First-principles data

Task: estimate the r2SCAN meta-GGA result for LaAu3GaAl (P2/m).
Answer: density of states within about 0.2 eV of the Fermi energy 0.418 states/eV per atom

Task: estimate the PBE+D3(BJ) result for NiSbTe4 (P2/m) (+1.6% biaxial strain in the (010) plane, other dimensions held).
Answer: density of states within about 0.2 eV of the Fermi energy 0.598 states/eV per atom, total energy per atom referenced to zero strain 5.223 meV/atom and mean in-plane stress (negative in compression) 1.926 GPa

Q: What does r2SCAN meta-GGA give for Co$_2$Mn$_2$N (P4/mmm) (-2% isotropic strain within the (110) plane)?
A: The density of states within about 0.2 eV of the Fermi energy is 0.670 states/eV per atom, the degree of spin polarisation around E$_F$ is -7.55 % and the largest atomic spin magnetic moment is 3.077 μ_B.

Task: estimate the DFT (PBE) result for PbMnCu$_2$S$_4$ (I-42m).
Answer: density of states within about 0.2 eV of the Fermi energy 0.338 states/eV per atom, degree of spin polarisation around E$_F$ 75.19 % and largest atomic spin magnetic moment 3.091 μ_B

Task: estimate the optB88-vdW result for VPtS4 (C2/m).
Answer: density of states within about 0.2 eV of the Fermi energy 0.363 states/eV per atom, degree of spin polarisation around E$_F$ 75.12 % and largest atomic spin magnetic moment 1.139 μ_B

Q: What does DFT (PBEsol) give for Co$_2$VGe (Fm-3m)?
A: The density of states within about 0.2 eV of the Fermi energy is 1.228 states/eV per atom, the avg. Fermi velocity v$_F$ is 1.620 10⁵ m/s, the degree of spin polarisation around E$_F$ is 19.91 % and the largest atomic spin magnetic moment is 0.974 μ_B.

Task: estimate the r2SCAN meta-GGA result for NbRuO$_4$ (Cmmm) (sheared by +1.5% between the [001] and [010] axes).
Answer: density of states within about 0.2 eV of the Fermi energy 0.363 states/eV per atom, degree of spin polarisation around E$_F$ -68.46 % and largest atomic spin magnetic moment 0.988 μ_B

Q: What does optB88-vdW give for NbScPS$_2$ (R3m)?
A: The density of states within about 0.2 eV of the Fermi energy is 0.491 states/eV per atom.

Q: What does vdW-DF-cx give for delta-Al$_3$Pd$_2$ (P-3m1)?
A: The density of states within about 0.2 eV of the Fermi energy is 0.236 states/eV per atom.

Task: estimate the rSCAN result for CsCl-type AlRh.
Answer: density of states within about 0.2 eV of the Fermi energy 0.250 states/eV per atom and avg. Fermi velocity v$_F$ 6.076 10⁵ m/s

Q: What does DFT-LDA give for TiHfSi$_4$ (Amm2)?
A: The density of states within about 0.2 eV of the Fermi energy is 0.241 states/eV per atom.

Q: What does r2SCAN meta-GGA give for NiWMo (P3m1)?
A: The density of states within about 0.2 eV of the Fermi energy is 1.052 states/eV per atom and the avg. Fermi velocity v$_F$ is 3.486 10⁵ m/s.